Formula; Symmetry; Case; Theory; Remark; Vacuum work function [eV]
hexagonal Au2Cu3In; P-62m; (10-10) facet, film thickness 8.5 Å; HSE06; -; 4.86
tetragonal MnRh5In4; P4/mmm; (110) facet, film thickness 6.7 Å; optB88-vdW; -; 4.56
HfZr3N2; Amm2; (010) surface, 7.6 Å film; HSE06; -; 3.35
cubic Sc2ZnGa; Fm-3m; (110) facet, film thickness 11.7 Å; HISS; -; 4.09
Ba2Sr3Pd; Immm; (100) surface, 11.0 Å film; HSEsol; -; 2.55
orthorhombic MgRhSi2; Cmcm; (010) facet, film thickness 13.4 Å; r2SCAN; -; 3.69
trigonal Pd2NiSb6; P-31m; (11-20) facet, film thickness 13.2 Å; r²SCAN+rVV10; -; 4.73
tetragonal HfFeGe; I4/mmm; (001) facet, film thickness 19.7 Å; optB86b-vdW; doubtful; 3.63
orthorhombic MgPd2; Pnma; (001) facet, film thickness 8.1 Å; PBEsol; -; 4.09
monoclinic VMo4; C2/m; (001) facet, film thickness 10.7 Å; rMGGAC; -; 3.81
monoclinic Ir7Rh3; C2/m; (010) facet, film thickness 5.7 Å; r2SCAN; -; 5.27
V2WSi2; -; (100) slab, film thickness ~10 Å, plane indexed on the ordered lattice; r2SCAN; -; 4.70
rhombohedral W6Ag; R-3; (10-10) facet, film thickness 3.4 Å; r2SCAN; -; 4.69
tetragonal HfNb2VC4; I4/mmm; (100) facet, film thickness 6.6 Å; optPBE-vdW; -; 3.66
WIr3Co2; -; (110) slab, ~8 Å thick, indexed on the ordered crystal's axes, outermost Co replaced by Ru; HSE06; doubtful; 4.72
orthorhombic Y2PdAuAl4; Amm2; (010) facet, film thickness 6.5 Å; HSE06; -; 4.07